Calculated properties

Crystal, System, Method, Remark, Distance between Ba and its nearest C neighbour [angstrom], Ba–C stretching force constant for the nearest C atom [eV/Å²], Barium–carbon separation for the 2nd through 4th closest neighboring carbon atoms [angstrom], k_stretch(Ba–C) for the 2nd–4th closest C atoms to Ba [eV/Å²]
cubic diamond (C), "Ba substitutional, neutral", DFT (PBEsol), "from a small supercell, whose images affect the defect strongly", 1.94, 20.0, 2.07, 18.5